Relaxed structures from a DFT study of interstitial O near the interface of amorphous La2O3 on amorphous SiO2

They can include metastable forms and reference structures, such as a clean host or a free molecule. Learned potentials proposed many of the starting structures, and made any amorphous part.

A periodic cell (La36O125Si35, charge +2), relaxed in HSE06:
196
Lattice="11 0 0 0 11 0 0 0 26.0342" pbc="T T T"
O 4.584 5.782 0.029
La 4.978 10.454 0.016
Si 1.391 3.87 0.08
O 5.72 8.117 0.288
O 0.992 8.179 0.32
La 1.379 0.845 0.445
O 7.454 10.796 0.582
O 10.007 0.426 0.839
La 8.775 2.976 0.762
O 2.763 3.34 0.843
O 0.152 3.264 0.93
La 10.393 6.437 0.864
O 3.105 10.48 1.082
La 2.852 7.079 1.367
O 6.058 3.288 1.581
O 8.843 4.968 2.197
La 7.298 9.028 2.491
O 5.46 10.625 2.456
O 0.974 6.162 2.571
O 9.579 8.384 2.631
La 6.52 5.332 2.753
O 8.61 2.021 2.87
O 4.171 5.779 2.943
O 1.316 0.813 2.962
La 10.102 0.018 3.279
La 2.802 3.922 3.261
La 6.367 1.615 3.398
O 2.804 8.339 3.393
La 3.243 10.607 3.398
O 6.473 7.487 4.009
O 3.968 2.225 4.185
La 9.685 3.908 4.177
La 0.21 7.565 4.211
O 7.987 10.261 4.426
O 6.933 3.997 4.516
O 1.05 3.753 4.77
La 4.093 7.169 4.932
O 10.223 1.67 5.027
O 0.303 9.786 5.073
La 1.413 1.591 5.571
O 3.631 4.99 5.643
O 10.013 5.796 5.619
O 6.277 1.324 5.805
O 3.048 10.732 6.043
O 1.828 7.401 6.112
La 7.523 8.466 6.063
La 5.342 3.503 6.162
La 8.521 0.949 6.367
La 1.464 5.139 6.714
O 5.402 8.121 6.807
La 1.409 9.466 7.015
La 5.056 10.78 7.383
O 1.629 2.762 7.593
O 8.764 3.009 7.586
O 7.423 10.312 7.612
La 8.837 5.566 7.783
O 10.67 0.192 7.872
O 8.864 7.873 7.893
O 6.208 4.919 8.018
O 5.038 2.018 8.265
O 10.933 5.14 8.559
O 3.344 9.28 8.701
O 2.899 5.381 8.856
La 4.835 6.737 8.869
La 10.668 2.535 9.005
La 9.29 9.823 9.215
La 7.077 2.943 9.255
La 3.207 2.974 9.323
O 4.573 9.409 9.476
O 8.909 1.365 10.066
O 8.455 4.643 10.093
La 1.067 5.875 10.404
O 0.199 8.908 10.559
O 2.465 1.207 10.75
O 1.115 3.62 10.651
O 3.212 7.129 10.927
O 6.089 6.728 11.007
La 2.496 9.927 10.951
O 8.352 9.812 11.423
O 6.48 2.37 11.528
O 4.118 3.773 11.496
La 6.213 8.829 11.844
O 3.675 8.062 11.933
La 8.001 5.407 12.096
La 8.495 1.175 12.244
Si 5.357 3.157 12.366
O 4.776 10.626 12.396
La 1.961 2.6 12.523
O 10.629 6.31 12.584
La 10.196 8.819 12.685
La 4.225 6.021 12.882
O 0.027 1.511 13.036
O 5.991 4.453 13.092
O 1.875 5.066 13.115
O 1.431 9.795 13.12
O 8.794 3.415 13.211
O 4.575 2.126 13.392
O 8.139 7.64 13.359
Si 4.694 0.515 13.714
Si 0.524 5.667 13.787
O 5.693 7.649 13.938
O 9.503 10.741 13.991
O 3.278 0.253 14.467
Si 10.587 0.839 14.459
O 6.046 0.331 14.618
O 10.697 4.55 14.627
Si 7.14 7.752 14.648
Si 1.996 10.251 14.553
Si 9.409 3.54 14.693
O 0.94 6.867 14.853
O 0.833 0.152 15.27
O 9.901 2.095 15.268
O 3.48 6.356 15.405
O 2.476 8.925 15.358
O 7.333 9.182 15.39
O 8.249 4.128 15.671
Si 2.197 7.388 15.732
O 7.482 6.622 15.75
Si 6.678 10.553 15.913
O 5.644 4.837 16.153
Si 7.245 5.168 16.395
Si 4.222 5.445 16.604
O 7.792 0.449 16.666
O 5.459 10.258 16.924
O 3.132 4.31 16.966
O 2.063 7.351 17.342
O 0.975 2.913 17.739
O 4.462 6.458 17.832
Si 8.287 1.167 18.028
O 7.591 5.16 17.984
O 9.893 1.359 18.102
O 7.564 2.602 18.214
Si 2.395 3.533 18.185
Si 3.308 7.461 18.398
O 3.893 8.938 18.521
Si 5.184 9.89 18.468
O 3.413 2.363 18.615
Si 10.758 2.565 18.758
O 9.764 3.841 18.924
Si 8.145 3.948 18.911
O 6.511 9.155 19.084
O 4.845 0.237 19.294
O 7.873 0.327 19.328
O 2.005 4.529 19.407
Si 3.772 1.321 19.793
O 2.85 6.952 19.83
Si 7.621 9.907 20.008
O 0.373 2.178 20.214
O 9.067 9.204 20.239
O 2.441 0.553 20.287
O 7.637 4.078 20.44
Si 2.534 5.544 20.541
O 4.401 2.205 21.001
Si 1.108 1.021 21.088
O 3.882 4.865 21.109
O 0.381 8.23 21.197
O 0.052 10.817 21.183
Si 10.285 9.411 21.312
O 6.874 10.144 21.416
O 1.516 5.944 21.746
Si 4.411 3.559 21.872
Si 7.465 3.833 22.017
Si 1.381 7.499 22.24
O 2.914 8.091 22.251
O 5.89 3.859 22.41
O 1.641 1.558 22.527
O 8.033 2.387 22.52
O 9.587 9.379 22.759
O 8.153 5.019 22.854
Si 6.36 10.078 22.905
O 4.809 9.681 23.134
O 3.508 3.351 23.207
Si 3.918 8.359 23.464
O 6.439 0.529 23.624
O 0.868 7.785 23.746
Si 2.476 2.191 23.764
O 4.947 7.182 23.848
O 7.22 9.012 23.761
Si 7.595 1.656 23.905
Si 8.803 8.694 23.958
O 9.045 7.121 24.091
Si 8.34 5.673 24.313
O 8.851 0.887 24.605
O 1.38 2.957 24.709
O 3.4 1.338 24.784
O 3.084 8.669 24.837
O 1.012 10.341 24.772
Si 1.383 8.822 24.937
O 7.012 2.687 24.975
O 6.911 5.964 25.065
O 9.244 4.876 25.341
Si 5.56 6.839 25.333
O 9.245 9.323 25.378
La 4.889 3.512 25.678
Si 8.888 10.834 25.886
O 1.396 5.447 25.951

A periodic cell (La36O125Si35, charge +1, net moment 1 μB), relaxed in HSE06:
196
Lattice="11 0 0 0 11 0 0 0 26.0342" pbc="T T T"
O 4.618 5.768 0.033
Si 1.394 3.883 0.077
La 4.947 10.444 0.065
O 5.749 8.105 0.288
O 1.015 8.182 0.349
La 1.367 0.867 0.462
O 7.449 10.813 0.604
O 10.01 0.422 0.834
La 8.764 2.992 0.76
O 2.759 3.347 0.847
O 0.154 3.263 0.91
La 10.375 6.451 0.889
O 3.073 10.518 1.103
La 2.848 7.009 1.39
O 6.114 3.257 1.544
O 8.827 4.959 2.19
O 5.429 10.574 2.437
La 7.28 8.977 2.451
O 0.952 6.127 2.586
O 9.547 8.282 2.571
O 8.627 2.025 2.84
La 6.5 5.293 2.764
O 4.137 5.697 2.94
O 1.309 0.857 2.975
La 10.082 0.019 3.279
La 2.747 3.824 3.31
La 6.379 1.549 3.377
O 2.829 8.316 3.375
La 3.202 10.617 3.445
O 6.445 7.452 3.978
O 4.084 2.212 4.085
La 9.639 3.879 4.188
La 0.17 7.534 4.21
O 7.957 10.246 4.353
O 6.979 3.999 4.524
O 1.001 3.653 4.837
La 4.056 7.112 4.916
O 10.127 1.625 5.026
O 0.282 9.769 5.001
O 3.575 4.907 5.616
O 10.021 5.78 5.606
La 1.249 1.506 5.743
O 6.284 1.349 5.753
La 7.474 8.484 6.016
O 2.985 10.734 6.036
La 5.326 3.454 6.129
O 1.816 7.342 6.059
La 8.44 0.979 6.397
La 1.427 5.101 6.714
O 5.338 8.149 6.749
La 1.38 9.387 7.011
La 4.955 10.625 7.529
O 8.751 3.045 7.565
O 7.387 10.278 7.56
O 1.543 2.769 7.682
O 10.672 0.241 7.833
La 8.806 5.58 7.754
O 8.866 7.891 7.807
O 6.223 4.956 7.97
O 5.001 2.023 8.251
O 10.909 5.166 8.562
O 3.118 9.377 8.598
O 2.874 5.417 8.875
La 4.813 6.802 8.87
La 10.569 2.607 9.1
La 9.259 9.831 9.138
La 7.015 2.99 9.215
La 3.182 2.981 9.332
O 5.134 9.268 9.596
O 8.753 1.346 10.032
O 8.506 4.626 10.057
La 1.055 5.899 10.381
O 0.17 8.862 10.417
O 1.115 3.632 10.657
O 2.536 1.19 10.775
La 2.327 9.866 10.755
O 3.152 7.307 10.927
O 6.021 6.59 11.008
O 8.4 9.744 11.347
O 6.496 2.684 11.512
O 4.044 3.841 11.544
La 6.228 8.814 11.687
O 3.692 8.232 11.91
La 7.918 5.322 12.065
La 8.263 1.076 12.209
Si 5.311 3.292 12.406
O 5.856 0.004 12.534
La 1.968 2.588 12.517
O 10.658 6.334 12.561
La 10.137 8.776 12.626
O 10.949 1.553 12.819
La 4.174 6.125 12.847
O 1.349 9.652 12.985
O 1.879 5.073 13.135
O 8.713 3.354 13.211
O 5.886 4.563 13.211
O 8.114 7.574 13.331
O 4.612 2.183 13.412
Si 4.97 0.61 13.713
Si 0.525 5.684 13.776
O 5.647 7.693 13.894
O 9.59 10.725 13.947
O 3.483 10.954 13.876
Si 10.653 0.885 14.27
Si 2.084 10.21 14.286
O 10.654 4.572 14.576
Si 7.095 7.77 14.59
Si 9.394 3.526 14.652
O 1.083 0.347 14.932
O 0.942 6.87 14.868
O 5.888 0.551 15.042
O 9.987 2.096 15.182
O 7.287 9.252 15.249
O 2.48 8.968 15.259
O 3.486 6.398 15.423
O 8.254 4.148 15.653
O 7.425 6.67 15.748
Si 2.204 7.443 15.707
Si 6.666 10.521 16.018
O 5.643 4.856 16.206
Si 7.252 5.194 16.379
Si 4.222 5.487 16.619
O 7.846 0.332 16.765
O 3.126 4.358 16.998
O 5.534 10.028 17.051
O 2.074 7.483 17.32
O 1.013 2.881 17.742
O 4.438 6.504 17.854
O 7.632 5.156 17.967
Si 8.332 1.136 18.069
O 9.937 1.335 18.114
O 7.612 2.579 18.201
Si 2.422 3.522 18.193
Si 3.275 7.489 18.427
O 3.465 2.357 18.584
Si 5.214 9.83 18.605
O 3.889 8.933 18.714
Si 10.792 2.55 18.761
O 9.802 3.832 18.904
Si 8.181 3.938 18.888
O 4.896 0.247 19.318
O 6.527 9.126 19.275
O 7.919 0.335 19.392
O 2.006 4.454 19.458
Si 3.813 1.336 19.787
O 2.734 6.915 19.804
Si 7.664 9.934 20.105
O 0.385 2.165 20.226
O 2.477 0.575 20.278
O 9.098 9.206 20.304
O 7.679 4.057 20.421
Si 2.506 5.519 20.56
O 4.423 2.242 20.985
Si 1.146 1.023 21.095
O 3.889 4.9 21.117
O 0.385 8.206 21.246
O 0.114 10.799 21.204
Si 10.322 9.412 21.367
O 6.955 10.264 21.508
O 1.506 5.911 21.783
Si 4.431 3.59 21.868
Si 7.49 3.819 22
Si 1.389 7.469 22.281
O 2.924 8.053 22.262
O 5.915 3.897 22.38
O 1.677 1.566 22.528
O 8.009 2.353 22.503
O 8.202 4.99 22.839
O 9.62 9.416 22.812
Si 6.361 10.104 22.957
O 4.813 9.67 23.097
O 3.539 3.36 23.204
Si 3.928 8.355 23.469
O 6.397 0.541 23.707
Si 2.5 2.208 23.77
O 0.892 7.77 23.785
O 7.224 9.018 23.78
Si 7.584 1.659 23.915
O 4.955 7.18 23.855
O 9.053 7.127 24.046
Si 8.807 8.702 23.976
Si 8.365 5.672 24.293
O 8.835 0.871 24.602
O 1.398 2.984 24.695
O 3.413 1.354 24.793
O 3.105 8.687 24.841
O 1.018 10.338 24.784
O 7.035 2.736 24.95
O 6.933 5.969 25.03
Si 1.401 8.825 24.968
O 9.27 4.897 25.332
Si 5.583 6.83 25.332
O 9.226 9.31 25.411
La 4.897 3.492 25.704
Si 8.877 10.835 25.9
O 1.401 5.458 25.951

A periodic cell (La36O125Si35, charge +1, net moment 1 μB), relaxed in HSE06:
196
Lattice="11 0 0 0 11 0 0 0 26.0342" pbc="T T T"
O 4.561 5.787 0
La 4.96 10.453 0.049
Si 1.379 3.878 0.082
O 5.708 8.116 0.278
O 0.993 8.189 0.321
La 1.368 0.857 0.465
O 7.444 10.799 0.583
O 10.001 0.418 0.842
La 8.759 2.991 0.775
O 2.75 3.346 0.847
O 0.142 3.249 0.914
La 10.367 6.466 0.894
O 3.084 10.492 1.097
La 2.84 7.062 1.382
O 6.076 3.3 1.567
O 8.839 4.959 2.204
O 5.443 10.614 2.449
La 7.287 9.017 2.498
O 0.958 6.169 2.58
O 9.547 8.302 2.578
La 6.517 5.34 2.775
O 8.609 2.027 2.866
O 4.158 5.758 2.933
O 1.309 0.835 2.965
La 10.093 0.028 3.292
La 2.791 3.893 3.295
La 6.356 1.608 3.402
O 2.828 8.333 3.385
La 3.228 10.613 3.434
O 6.453 7.486 4.013
O 3.994 2.196 4.138
La 9.659 3.897 4.202
La 0.181 7.553 4.229
O 7.986 10.234 4.408
O 6.941 4.035 4.527
O 1.029 3.722 4.792
La 4.068 7.149 4.939
O 10.191 1.655 5.037
O 0.291 9.783 5.011
La 1.369 1.555 5.623
O 3.612 4.947 5.614
O 9.997 5.794 5.619
O 6.333 1.401 5.749
O 1.815 7.369 6.082
La 7.497 8.47 6.075
O 3.025 10.719 6.052
La 5.35 3.48 6.183
La 8.482 0.951 6.391
La 1.46 5.123 6.723
O 5.357 8.141 6.802
La 1.383 9.442 7.041
O 1.617 2.756 7.608
O 8.758 3.014 7.596
O 7.403 10.286 7.599
La 4.969 10.602 7.58
La 8.817 5.558 7.793
O 10.66 0.198 7.864
O 8.859 7.869 7.888
O 6.236 4.918 8.017
O 5.048 1.997 8.285
O 10.924 5.131 8.558
O 3.105 9.41 8.655
O 2.892 5.387 8.859
La 4.837 6.781 8.924
La 10.656 2.543 9.018
La 9.276 9.821 9.217
La 7.063 2.942 9.269
La 3.213 2.966 9.322
O 5.081 9.233 9.654
O 8.899 1.356 10.062
O 8.463 4.635 10.106
La 1.064 5.874 10.398
O 0.178 8.891 10.553
O 1.115 3.616 10.655
O 2.484 1.209 10.75
O 3.192 7.129 10.937
La 2.523 9.903 10.901
O 6.061 6.637 11.074
O 8.374 9.814 11.431
O 6.481 2.342 11.547
O 4.138 3.759 11.495
La 6.182 8.851 11.757
O 3.64 8.054 11.958
La 7.989 5.402 12.109
La 8.497 1.16 12.243
Si 5.361 3.137 12.381
O 4.752 10.615 12.425
La 1.97 2.586 12.517
O 10.659 6.301 12.579
La 10.206 8.813 12.678
La 4.262 6.013 12.862
O 0.024 1.518 13.049
O 6 4.416 13.128
O 1.895 5.043 13.131
O 1.429 9.81 13.118
O 8.793 3.401 13.22
O 4.561 2.116 13.404
O 8.183 7.602 13.38
Si 4.681 0.508 13.733
Si 0.543 5.653 13.784
O 5.707 7.64 13.927
O 9.499 10.744 14.003
O 3.275 0.255 14.507
Si 10.585 0.839 14.466
O 6.039 0.342 14.634
O 10.703 4.546 14.627
Si 7.15 7.75 14.63
Si 1.99 10.252 14.551
Si 9.415 3.537 14.695
O 0.95 6.85 14.859
O 0.827 0.149 15.281
O 9.904 2.097 15.286
O 3.496 6.361 15.41
O 2.469 8.924 15.358
O 7.345 9.185 15.371
O 8.259 4.141 15.675
Si 2.205 7.384 15.726
O 7.469 6.638 15.769
Si 6.687 10.546 15.904
O 5.652 4.83 16.168
Si 7.252 5.177 16.395
Si 4.231 5.448 16.604
O 7.8 0.444 16.662
O 5.477 10.241 16.928
O 3.136 4.315 16.969
O 2.07 7.348 17.34
O 0.982 2.909 17.74
O 4.468 6.454 17.841
Si 8.293 1.166 18.018
O 7.602 5.164 17.987
O 9.9 1.354 18.107
O 7.575 2.603 18.204
Si 2.399 3.537 18.184
Si 3.312 7.458 18.396
O 3.897 8.936 18.525
Si 5.19 9.884 18.469
O 3.418 2.366 18.615
Si 10.765 2.562 18.757
O 9.774 3.84 18.919
Si 8.155 3.948 18.905
O 6.51 9.152 19.102
O 4.846 0.236 19.287
O 7.87 0.33 19.319
O 2.003 4.529 19.408
Si 3.777 1.322 19.79
O 2.848 6.952 19.829
Si 7.621 9.917 20.011
O 0.377 2.178 20.216
O 9.068 9.213 20.238
O 2.445 0.556 20.286
O 7.65 4.071 20.435
Si 2.532 5.546 20.542
O 4.408 2.205 20.997
Si 1.114 1.024 21.091
O 3.879 4.864 21.108
O 0.369 8.228 21.199
O 0.06 10.816 21.182
Si 10.283 9.417 21.315
O 6.883 10.172 21.419
O 1.514 5.949 21.746
Si 4.415 3.559 21.871
Si 7.472 3.831 22.014
Si 1.375 7.504 22.244
O 2.903 8.104 22.242
O 5.896 3.867 22.394
O 1.646 1.56 22.528
O 8.034 2.385 22.518
O 8.162 5.017 22.847
O 9.579 9.394 22.758
Si 6.351 10.097 22.903
O 4.799 9.697 23.099
O 3.515 3.347 23.203
Si 3.909 8.381 23.453
O 6.425 0.545 23.622
O 0.866 7.795 23.748
Si 2.477 2.196 23.771
O 4.936 7.202 23.832
O 7.208 9.027 23.754
Si 7.588 1.663 23.909
Si 8.79 8.705 23.954
O 9.028 7.131 24.066
Si 8.331 5.682 24.307
O 8.84 0.885 24.605
O 1.382 2.976 24.701
O 3.396 1.343 24.791
O 3.08 8.697 24.825
O 1 10.354 24.772
Si 1.379 8.837 24.941
O 7.008 2.704 24.966
O 6.892 5.971 25.036
O 9.229 4.899 25.347
Si 5.543 6.844 25.317
O 9.232 9.325 25.375
La 4.882 3.515 25.703
Si 8.877 10.836 25.891
O 1.377 5.454 25.959

A periodic cell (La36O125Si35), relaxed in HSE06:
196
Lattice="11 0 0 0 11 0 0 0 26.0342" pbc="T T T"
Si 1.378 3.866 0.075
La 4.949 10.412 0.103
O 5.677 8.081 0.272
O 0.993 8.168 0.34
La 1.366 0.849 0.492
O 7.44 10.779 0.611
O 10.003 0.393 0.832
La 8.75 2.988 0.774
O 2.739 3.314 0.841
O 0.134 3.252 0.907
La 10.367 6.433 0.923
O 3.066 10.475 1.125
La 2.857 7.029 1.4
O 6.106 3.257 1.534
O 8.833 4.917 2.222
O 9.524 8.203 2.534
La 7.277 8.943 2.538
O 5.423 10.547 2.457
O 0.978 6.125 2.596
O 8.624 2.001 2.84
La 6.495 5.279 2.818
O 4.141 5.699 2.914
O 1.309 0.844 2.961
La 2.717 3.855 3.313
La 10.088 10.991 3.294
La 6.383 1.552 3.362
O 2.89 8.299 3.389
La 3.196 10.587 3.485
O 4.002 2.167 4.131
O 6.441 7.434 4.068
La 9.633 3.831 4.228
La 0.161 7.513 4.233
O 7.995 10.159 4.398
O 6.869 3.929 4.495
O 0.971 3.638 4.813
O 0.323 9.749 4.905
O 10.136 1.582 5.041
La 4.053 7.085 4.973
O 3.533 4.875 5.543
O 10.03 5.746 5.62
O 6.365 1.342 5.668
La 1.302 1.48 5.707
O 1.807 7.31 6.027
La 5.174 3.264 6.11
La 7.435 8.489 6.137
O 2.969 10.707 6.118
La 8.458 0.95 6.443
La 1.435 5.099 6.735
O 5.291 8.161 6.886
La 1.325 9.359 7.064
O 1.699 2.768 7.619
O 8.877 3 7.611
O 6.521 4.692 7.625
O 7.39 10.275 7.653
O 10.687 0.204 7.832
La 8.906 5.573 7.787
O 8.965 7.913 7.812
La 4.877 10.489 7.781
O 5.064 1.867 8.28
O 5.361 4.713 8.487
O 10.912 5.101 8.596
O 2.897 9.194 8.671
O 2.731 5.522 8.87
La 10.746 2.549 9.039
La 4.503 7.092 9.143
La 7.083 2.899 9.235
La 9.313 9.808 9.219
La 3.33 3.096 9.303
O 5.201 9.336 9.895
O 8.935 1.394 10.076
O 8.291 4.721 10.066
La 1.098 6 10.451
O 1.173 3.639 10.647
O 0.078 8.721 10.559
O 2.567 1.195 10.681
La 2.715 9.833 10.882
O 5.966 6.723 11.2
O 3.087 7.314 11.173
O 8.46 9.863 11.444
O 4.106 3.794 11.544
O 6.488 2.415 11.562
La 6.319 8.95 11.789
La 7.908 5.418 12.103
La 8.536 1.21 12.243
La 1.995 2.567 12.439
Si 5.346 3.176 12.407
O 4.668 10.518 12.51
O 10.608 6.293 12.641
La 10.242 8.792 12.682
La 4.211 6.136 12.798
O 0.022 1.514 13.039
O 1.522 9.789 13.096
O 8.806 3.444 13.228
O 5.946 4.46 13.173
O 1.869 5.041 13.156
O 4.574 2.086 13.386
O 8.138 7.627 13.38
Si 4.662 0.492 13.766
Si 0.524 5.644 13.814
O 5.646 7.703 13.965
O 9.486 10.751 14.002
Si 10.58 0.838 14.455
O 3.278 0.276 14.586
O 6.046 0.323 14.632
Si 7.107 7.757 14.634
Si 2.008 10.252 14.55
Si 9.414 3.548 14.709
O 10.696 4.557 14.7
O 0.937 6.86 14.88
O 0.814 0.122 15.26
O 9.899 2.095 15.279
O 3.485 6.37 15.422
O 2.472 8.923 15.374
O 7.347 9.169 15.414
O 8.239 4.117 15.694
O 7.43 6.616 15.747
Si 2.194 7.386 15.742
Si 6.684 10.537 15.911
O 5.632 4.805 16.196
Si 7.23 5.163 16.394
Si 4.215 5.448 16.602
O 7.789 0.44 16.674
O 5.463 10.245 16.93
O 3.111 4.327 16.976
O 2.057 7.354 17.358
O 0.971 2.905 17.751
O 4.457 6.451 17.846
Si 8.283 1.166 18.024
O 7.592 5.167 17.988
O 9.89 1.354 18.112
O 7.564 2.602 18.206
Si 2.387 3.54 18.188
Si 3.305 7.454 18.405
O 3.892 8.932 18.542
Si 5.18 9.885 18.469
O 3.412 2.372 18.611
Si 10.752 2.561 18.765
O 9.762 3.84 18.924
Si 8.142 3.95 18.904
O 6.504 9.158 19.101
O 4.837 0.239 19.285
O 7.867 0.335 19.33
O 1.99 4.523 19.422
Si 3.767 1.325 19.785
O 2.842 6.946 19.838
Si 7.61 9.92 20.017
O 0.359 2.175 20.225
O 9.052 9.208 20.242
O 2.432 0.559 20.272
O 7.637 4.061 20.434
Si 2.521 5.542 20.553
O 4.399 2.203 20.992
Si 1.104 1.016 21.09
O 3.868 4.86 21.118
O 0.339 8.212 21.216
O 0.057 10.803 21.168
Si 10.266 9.413 21.322
O 6.868 10.176 21.421
O 1.499 5.943 21.754
Si 4.405 3.551 21.876
Si 7.465 3.809 22.012
O 2.875 8.103 22.245
Si 1.352 7.496 22.261
O 5.888 3.857 22.39
O 1.639 1.542 22.526
O 8.021 2.355 22.503
O 8.168 4.986 22.843
O 9.559 9.418 22.762
Si 6.327 10.095 22.904
O 4.776 9.689 23.075
O 3.504 3.329 23.201
Si 3.89 8.378 23.451
O 6.4 0.541 23.623
O 7.187 9.023 23.749
Si 2.466 2.178 23.775
O 4.918 7.196 23.813
O 0.849 7.783 23.765
Si 7.577 1.647 23.905
Si 8.77 8.702 23.945
O 9.011 7.128 23.999
Si 8.326 5.682 24.292
O 8.815 0.856 24.606
O 1.368 2.964 24.691
O 3.384 1.325 24.791
O 3.07 8.688 24.826
O 0.989 10.337 24.788
O 7.01 2.709 24.943
O 6.885 5.977 25.004
Si 1.369 8.823 24.964
O 9.222 4.916 25.344
Si 5.524 6.821 25.297
O 9.207 9.301 25.374
La 4.875 3.479 25.714
Si 8.865 10.814 25.902
O 1.389 5.44 25.951
O 4.546 5.75 25.995

A periodic cell (La36O125Si35, charge -1, net moment 1 μB), relaxed in HSE06:
196
Lattice="11 0 0 0 11 0 0 0 26.0342" pbc="T T T"
Si 1.338 3.884 0.08
La 4.915 10.395 0.128
O 5.622 8.063 0.252
O 0.967 8.187 0.336
La 1.331 0.867 0.483
O 7.402 10.78 0.62
O 9.979 0.384 0.81
La 8.697 3.029 0.763
O 0.088 3.252 0.882
O 2.69 3.326 0.854
La 10.316 6.48 0.946
O 3.028 10.523 1.112
La 2.821 7.004 1.413
O 6.135 3.257 1.536
O 8.774 4.953 2.229
O 5.383 10.544 2.447
O 9.452 8.21 2.542
O 0.889 6.189 2.64
La 7.204 8.925 2.621
O 8.631 2.028 2.789
O 1.285 0.905 2.938
La 6.471 5.237 2.902
O 4.103 5.642 2.887
La 10.06 0.008 3.265
O 3.005 8.334 3.313
La 6.425 1.454 3.379
La 2.68 3.78 3.354
La 3.145 10.638 3.508
O 4.103 2.19 4.054
O 6.425 7.377 4.143
La 9.607 3.792 4.239
La 10.957 7.472 4.298
O 7.926 10.337 4.258
O 6.945 3.864 4.577
O 0.955 3.588 4.888
La 3.997 7.107 4.937
O 0.258 9.741 4.881
O 10.022 1.574 5.041
O 3.554 4.835 5.548
O 9.975 5.685 5.624
O 6.241 1.213 5.725
La 1.136 1.424 5.884
O 1.753 7.282 5.966
O 2.841 10.766 6.01
La 5.205 3.23 6.07
La 8.381 0.865 6.437
La 7.319 8.351 6.38
La 1.47 5.08 6.748
O 4.994 8.41 6.753
La 1.124 9.258 7.036
O 8.703 3.02 7.596
O 9.497 8.142 7.58
O 10.648 0.326 7.742
O 1.625 2.794 7.72
La 4.645 10.495 7.666
La 8.926 5.646 7.794
O 6.851 6.624 7.78
O 7.427 10.223 7.812
O 5.031 1.885 8.285
O 5.399 4.084 8.39
O 10.981 5.158 8.636
O 2.64 9.703 8.64
O 2.852 5.541 8.841
La 4.874 6.884 9.001
La 10.684 2.711 9.113
La 9.415 9.849 9.2
La 7.129 2.733 9.311
La 3.288 3.12 9.37
O 5.076 9.14 9.826
O 9.031 1.343 10.149
O 8.381 4.552 10.069
La 1.194 6.08 10.444
O 0.127 8.6 10.59
O 1.201 3.669 10.697
O 2.659 1.215 10.833
La 2.788 9.792 10.867
O 6.081 6.618 11.163
O 3.13 7.297 11.246
O 8.49 9.814 11.45
O 6.537 2.353 11.628
O 4.172 3.792 11.592
La 6.346 8.879 11.682
La 7.986 5.347 12.088
La 8.578 1.129 12.306
La 2.03 2.551 12.498
Si 5.404 3.155 12.451
O 4.817 10.526 12.46
O 10.661 6.241 12.652
La 10.283 8.733 12.687
La 4.248 6.103 12.782
O 0.043 1.477 13.063
O 1.542 9.75 13.108
O 8.856 3.389 13.249
O 6.032 4.432 13.203
O 1.94 5.016 13.224
O 4.622 2.073 13.432
O 8.178 7.578 13.367
Si 4.745 0.467 13.736
Si 0.573 5.607 13.834
O 5.677 7.719 13.906
O 9.555 10.691 14.062
O 3.362 0.198 14.542
Si 10.637 0.802 14.485
Si 2.06 10.219 14.542
O 6.119 0.312 14.627
Si 7.129 7.736 14.595
Si 9.46 3.509 14.727
O 10.741 4.518 14.721
O 0.959 6.836 14.9
O 0.905 0.128 15.275
O 9.943 2.058 15.311
O 3.526 6.359 15.429
O 2.506 8.899 15.391
O 7.375 9.129 15.413
O 8.278 4.094 15.7
O 7.414 6.584 15.713
Si 2.224 7.362 15.744
Si 6.725 10.505 15.903
O 5.649 4.761 16.205
Si 7.248 5.136 16.374
Si 4.239 5.423 16.603
O 7.826 0.398 16.687
O 5.487 10.234 16.911
O 3.121 4.31 16.969
O 2.081 7.32 17.362
O 0.982 2.886 17.745
O 4.48 6.417 17.858
Si 8.297 1.154 18.026
O 7.612 5.162 17.971
O 9.904 1.332 18.134
O 7.585 2.597 18.18
Si 2.387 3.54 18.185
Si 3.329 7.431 18.402
Si 5.189 9.879 18.447
O 3.912 8.912 18.517
O 3.412 2.38 18.631
Si 10.765 2.551 18.764
O 9.779 3.833 18.907
Si 8.158 3.944 18.886
O 6.512 9.161 19.088
O 4.825 0.231 19.26
O 7.851 0.353 19.342
O 1.97 4.542 19.397
Si 3.768 1.316 19.788
O 2.863 6.945 19.842
Si 7.599 9.932 20.019
O 0.372 2.179 20.226
O 9.044 9.227 20.239
O 2.433 0.552 20.279
O 7.657 4.051 20.415
Si 2.51 5.543 20.544
O 4.409 2.182 20.997
Si 1.107 1.019 21.098
O 3.847 4.834 21.094
O 0.304 8.21 21.219
O 0.057 10.807 21.172
Si 10.249 9.427 21.329
O 6.839 10.178 21.41
O 1.484 5.947 21.738
Si 4.404 3.543 21.867
Si 7.468 3.808 21.996
O 2.838 8.122 22.23
O 5.89 3.873 22.348
Si 1.325 7.497 22.261
O 1.635 1.559 22.528
O 8.01 2.352 22.491
O 8.171 4.982 22.826
O 9.527 9.45 22.758
Si 6.286 10.116 22.892
O 4.735 9.707 23.042
O 3.508 3.336 23.194
Si 3.856 8.397 23.436
O 6.352 0.569 23.592
O 7.148 9.055 23.743
Si 2.457 2.205 23.78
O 4.884 7.212 23.78
O 0.824 7.776 23.764
Si 7.54 1.656 23.895
O 8.963 7.149 23.941
Si 8.729 8.723 23.934
Si 8.296 5.703 24.27
O 8.761 0.847 24.599
O 1.359 3.011 24.675
O 3.36 1.348 24.797
O 3.042 8.702 24.811
O 0.959 10.342 24.758
O 6.973 2.732 24.914
O 6.845 5.986 24.958
Si 1.341 8.833 24.959
O 9.195 4.966 25.338
Si 5.477 6.814 25.267
O 9.166 9.298 25.37
La 4.845 3.466 25.772
O 4.491 5.736 25.937
Si 8.82 10.812 25.906
O 1.339 5.46 25.982
